First-principles data

Formula; Symmetry; Case; Method; Remark; Result
tetragonal As1 Ga4 P1 Sb2; I-4, tetragonal; -; GW (G0W0@r2SCAN); -; "calculated largest energy gap near the Fermi level 1.313 eV; calculated gap between the highest occupied and lowest unoccupied levels 1.313 eV"
monoclinic Ba1 Bi1 O4 Sb1; C2/m, monoclinic; -; MACE-MPA-0+D3(BJ) (machine-learned potential); -; "Hill shear modulus 12.42 GPa; Hill Young's modulus E_H 31.99 GPa; frequency of the highest optical mode at Γ in the computed cell 680.5 cm^-1; alloy formation enthalpy from the C2/m parent compounds BaBi2O4 and BaSb2O4 -7.833 meV/atom; ν_H 0.288"
ZrS2; -; Cl substituting for S in a sheet, 1 in 24; DFT (LDA); doubtful; E_vac − E_F 5.5 eV
monoclinic Hf1 Mo1 Pt4 Si6; Pm, monoclinic; Ge(Si) (next to 2 Hf, 2 Mo and 2 Pt), 1 out of 12; HSE12s; -; DOS within ~0.4 eV of E_F 0.228 states/eV per atom
Ta2 W1; -; thin film exposing the (001) face, thickness ≈ 10 Å, Ti substituted for the outermost Ta; DFT-PBEsol; -; "⟨d_NN⟩ 2.710 Å; vertical height h between the lowest and highest atoms 7.713 Å; nearest-neighbour distance from a substitution site to the rest of the slab 2.678 Å"
tetragonal Ag2 Al1 S4 Tl1; I-4, tetragonal; In(Al), 1 out of 4; MS-PBEl; doubtful: it includes the strain energy of another functional's geometry; substitution energy 1.5 eV
monoclinic Cl2 H4 O2 Sr1; C2/c, monoclinic; Br(Cl), 1 out of 8; HSE06+D3(BJ); doubtful: it includes the strain energy of another functional's geometry; substitution energy 0.4 eV
tetragonal Ni5 Rh3; I-4m2, tetragonal; v(Rh) (q = 0) (next to 10 Ni and 2 Rh), 32-atom simulation cell, Rh-rich chemical potentials; DFT-PBEsol; -; ΔE_f 1.7 eV